Simulation summary

Formula  Case  Functional  Remark  Result
exchange reaction SiBr4(g) + Zn(C2H5)2(g) → SiBr3CH2CH3(g) + Zn(C2H5)Br(g)  -  transition-state theory with Eckart tunneling on PW6B95-D3(BJ)//ωB97X-D3(BJ)  not checked against measurements  log₁₀ of the rate coefficient in cm³ molecule⁻¹ s⁻¹ at 100 °C in the high-pressure limit -25.8; log₁₀ of the rate coefficient in cm³ molecule⁻¹ s⁻¹ at 200 °C in the high-pressure limit -23.6; log₁₀ of the rate coefficient in cm³ molecule⁻¹ s⁻¹ at 300 °C in the high-pressure limit -22.2; log₁₀ of the rate coefficient in cm³ molecule⁻¹ s⁻¹ at 400 °C in the high-pressure limit -21.2
gaseous As(OH)3  name: trihydroxyarsine  ωB97M-V//ωB97X-D3(BJ)  -  oxygen 2p content of the orbital vacated by vertical electron removal 49 %; arsenic 4p content of the orbital vacated by vertical electron removal 26 %; arsenic 4s content of the orbital vacated by vertical electron removal 19 %; rms radius of the hole orbital for vertical ionization 1.7 Å
antiparallel bilayer of boron phosphide on MoS2 in AbA Cb stacking  sites lettered from the bottom, anions in capitals, strained to a common lattice  rev-vdW-DF2  not checked against measurements  change in electrostatic potential from the bottom vacuum to the top vacuum 304.1 mV; interlayer shear mode of rigid layers 30.8 cm^-1; wavenumber of the rigid-layer breathing mode 60.2 cm^-1
In(OAc) → In + OAc (gas phase)  -  ωB97M-V//ωB97X-D3(BJ)  not checked against measurements  D_0 4.42 eV